Computed values

formula, symmetry, case, method, remark, result
MgYZn2Ga, "I-4m2, No. 119", -, SCAN, -, average DOS within approximately ±0.2 eV of the Fermi level 0.403 states/eV per atom
ZnSnTe2, "R-3m, No. 166", -, PET-OMAD-S (machine-learned potential), -, "C44 28.09 GPa; Poisson's ratio (Hill) 0.304; speed of sound (longitudinal, polycrystalline) 3.413 km s⁻¹; S-wave velocity of the polycrystalline material 1.810 km s⁻¹; Debye temperature from elastic wave velocities 202.2 K"
C38-type MnAlGe, -, P = 5 GPa, r²SCAN, -, min. optical phonon freq. at Γ (imag. as negative) 127.9 cm-1
RbNaIn2Br4, "P2/m, No. 10", -, LDA (VWN), -, conduction-band effective mass 0.38 m_0
Fr2CsCuF6, "Fm-3m, No. 225", -, r²SCAN, doubtful, conduction-band effective mass 2.05 m_0
Si2TeS3, "Cm, No. 8", -, optPBE-vdW, -, volume per atom 29.2 A^3/atom
In4GaAs5, "I-4, No. 82", -, r²SCAN, doubtful: the gap is so narrow that the bands may be inverted, conduction-band effective mass 0.01 m_0
ScZrW4, F-43m, -0.75% biaxial strain in the (111) plane, vdW-DF3-opt2, -, calculated band gap Eg 0.00 eV